DFT results

| formula | space group | system | theory | result |
|---|---|---|---|---|
| (100) cubic Ni6 Pr12 Tl1 surface | Im-3 | another cut, no spin | r2SCAN | surface energy 1.0 J m-2 |
| tetragonal Ag1 Cd1 Cu1 Se4 Si1 | I-4 | - | HSE06 | calculated min. direct gap 1.38 eV; calculated E_g (with SOC) 1.31 eV |
| orthorhombic Se1 Si1 | Cmc21 | - | r2SCAN | bulk elastic modulus 22 GPa |
| Ti3Zn2N | P4132 | (310) surface | r2SCAN | vacuum work function 4.0 eV |